Hf2TaGe6 in C222, (001) surface, 6.9 Å film / PBEsol (remark: doubtful) / DOS near E_F (about ±0.2 eV): 0.659 states/eV per atom
orthorhombic LaIr2GeP in Cmme, No. 67, Ge-site Pb, on 1 of 6 sublattice sites / PBEsol / DOS near E_F (about ±0.4 eV): 0.531 states/eV per atom